DFT results

* otherwise H-passivated Si(001)-(2×1) surface, band of the Ge-H stretch of GeH bonded to two Si (one mode per cell) at the reacting site after the step Cl* + H* → HCl(g) (with both atoms from the first of two neighbouring top atoms that aren't dimerised (SiH-Cl and GeH-H); each site atom also has an outer H), 2.4 nm² cell: rev-vdW-DF2 (remark: the product may have lower forms) harmonic frequency 1973 cm⁻¹